Crystal; Space group; Case; experiment; Functional; Result
scheelite-type O₄VY; -; -; O4VY (I41/amd): optical gap 4.0 eV (absorption edge, approximate), band gap 3.7 eV (phosphor host, Eu activated); HSE; "calculated minimum direct band gap 4.40 eV; calculated Eg (with SOC) 4.40 eV"
ScHf2Ga3; Imm2; -; -; r²SCAN; incompressibility 114 GPa
La4Pt2Bi; I-42d; -; -; r²SCAN+rVV10; "width of the photon-energy interval showing hyperbolic behaviour 0.00 eV; C* (CIE L*C*h) 2; L* 71.5; red–green coordinate a* 2; b* (yellowness/blueness) -1; lowest plasma energy ħω_p over all polarisations 1.99 eV"
langasite-type Ga₃O₁₄Si₂Sr₃Ta(101̄0) surface; -; -; -; r²SCAN; surface energy σ 1.13 J/m2
LaO₆SbZr(112̄2) surface; P312, trigonal; -; -; r²SCAN; surface energy σ 1.07 J/m2
Zr3C2N; P-3m1; -; -; r²SCAN; incompressibility 240 GPa
Ni3In; Pm-3m; -; -; r²SCAN; "G 77 GPa; elastic modulus (E) 201 GPa"
kagome-staircase Mn₃O₈V₂; -; -; -; Meep, on r²SCAN+U with the gap of HSE06; "WGP extinction ratio at 365 nm 6.4 dB; wire-grid polarizer transmittance at 365 nm 85 %"
AlPSeZn; R3m, rhombohedral; -; -; r²SCAN; "aa component of the lattice thermal conductivity tensor at 300 K (BTE with r2SCAN force constants) 26.84 W/mK; κL along b at 300 K (r2SCAN, phonon BTE) 26.84 W/mK; phonon thermal conductivity along the c axis at 300 K from r2SCAN Boltzmann transport calculations 20.09 W/mK; r2SCAN BTE mean free path Λ50 at 50% thermal conductivity accumulation at 300 K 133.6 nm; κL (avg., isotopically pure, 300 K, r2SCAN-BTE) 25.96 W/mK; four-phonon scattering rate of heat-carrying phonons normalized to their total rate at 300 K (Boltzmann equation, r2SCAN functional) 11.9 %"
Ni₄P₂Ta(201) surface; P4₂/mnm, tetragonal; no spin; -; r²SCAN; surface energy σ 2.00 J/m2
O₆PbSrTe; P312, trigonal; -; -; r²SCAN; net magnetization 0.00 Bohr magnetons per atom
AgAlTe₂; I4̄2d, tetragonal; -; -; r²SCAN; largest principal value of the r2SCAN BTE lattice thermal conductivity tensor at 300 K 1.64 W/mK
zinc-blende BeSe; F-43m; -; -; strained cells' stresses (r²SCAN+rVV10); AMSET input longitudinal modulus 158 GPa
AgBTe₂; I4̄2d, tetragonal; -; -; TASK; calculated TASK band gap indirectness (E_dir − Eg) 0.00 eV
Mg₄Zr₃(001) surface; I4/mmm, tetragonal; -; -; r²SCAN; surface energy σ 0.82 J/m2
Ag₂AlBSe₄; I4̄, tetragonal; -; -; HSE; calculated band gap 2.42 eV